According to DFT-r2SCAN, Hf$_{\mathrm{Ga}}$[0] in intermetallic LaHfAu$_2$Ga$_2$ (space group No. 38) (24-atom cell, from the pure elements) has a formation energy of 2.01 eV. According to PBEsol+D3(BJ), Cl$_{\mathrm{Te}}$ (site 3 of 4) in cadmium zinc telluride (Cd$_5$ZnTe$_6$) (space group No. 146) (1 in 12) (remark: doubtful: it includes the strain energy of another functional's geometry) has a substitution energy of 0.04 eV. According to DFT-HSE06, vanadium on the titanium site in intermetallic TiNbCo$_6$ (space group No. 225) (1 in 4) has a density of states within about 0.4 eV of the Fermi level of 0.289 states/eV per atom. At the HISS level, the (100) surface of Rh3In (space group I4/mmm) (7.9 Å film) shows a calculated band gap of 0.00 eV. At the DFT-HSE06 level, a (11-20) slab of intermetallic Sr$_3$Ca$_5$ (space group No. 166) (8.0 Å film) (remark: doubtful) shows a density of states within about 0.2 eV of the Fermi level of 0.956 states/eV per atom. At the rVV10 level, a nanosheet of CaBiBS$_4$ (space group No. 12) (2 layers) shows a cleavage energy of 0.46 J/m2. According to rMS-RPBEl, CaIr4Zn8 (space group I4/mmm) has a formation energy of -0.26 eV/atom. At the DFT-PBEsol level, V$_{\mathrm{Ca}}$[0] (12-fold site) in intermetallic Ca$_4$Cu (space group No. 221) (40-atom cell) shows a density of states within about 0.4 eV of the Fermi level of 1.023 states/eV per atom. At the PET-OMat-S (machine-learned potential) level, V$_{\mathrm{Cd}}$[0] (site 1 of 4) in Cd$_4$Hg$_2$S$_3$Te$_3$ (space group No. 1) (24-atom cell, from the pure elements) shows a formation energy of 2.42 eV. At the DFT-r2SCAN level, manganese cobalt bismuth sulfide (Mn$_2$CoBi$_3$S$_6$) (space group No. 12) shows a density of states within about 0.4 eV of the Fermi level of 0.391 states/eV per atom, a spin polarisation near the Fermi level of 61.20 % and a largest spin moment on one atom of 3.855 μB. According to r2SCAN+D3(BJ), a (100) slab of lutetium bismuth oxide (LuBiO$_3$) (space group No. 62) (9.1 Å film) has a surface energy of 1.19 J/m2. According to r2SCAN+SOC, Ru$_{\mathrm{Rh}}$ (next to 8 Ti) in intermetallic Ti$_3$MoRh$_2$ (space group No. 164) (1 in 12) has a density of states within about 0.4 eV of the Fermi level of 0.416 states/eV per atom.